Simulation summary

With r2SCAN+rVV10, we obtain for the reaction Al(py)* + 3 F* → Al vacancy + AlF3(py)(g) (py = pyridine) at a top Al atom (originally bonded to 2 O and 2 F) on a-Al2O3 surface, F surface density 7.2 nm⁻² (1.11 nm² cell) (remark: not checked against measurements; one patch of a glass that a learned potential made; the surface is metastable, as it has a lower form) an energy cost of releasing the etch product from the surface into the gas phase of 3.26 eV.